DFT results

LiCu2Rh3S6 [R-3] / PET-OMat-S (machine-learned potential) (remark: doubtful: the cell and its end members may not have kept one structure) / mixing energy relative to LiRhS2 and CuRhS2 in the P-3m1 structure 0.391 meV atom⁻¹